First-principles data

r²SCAN predicts that Ca replacing Ti in hexagonal pentatitanium trisilicide (Ti5Si3) in P63/mcm (most favorable crystallographically distinct site) has a magnetic moment on the Ca atom of 0 Bohr magnetons, a V_rel of 12.0 Å3, a shortest calcium-silicon distance of 2.67 angstrom and a shortest calcium-titanium distance of 3.13 angstrom.

r²SCAN gives Ca replacing Al in hexagonal AlTa2C in P63/mmc a magnetic moment on the Ca atom of 0 Bohr magnetons, a V_rel of 10.9 Å3, a shortest calcium-tantalum distance of 2.94 angstrom and a shortest calcium-aluminum distance of 3.08 angstrom.